DFT results

| compound | symmetry | case | method | remark | E_opt (vertical), hole photoionization to the valence band from charge +2 [eV] |
|---|---|---|---|---|---|
| monoclinic hafnium dioxide | P21/c | Cr on the Hf site (Cr_Hf), total magnetic moment 2 μB for q = +2 and 1 μB for q = +1 | HISS | the same atoms are lower as another defect; the host also self-traps holes; such values missed their lab check | 1.96 |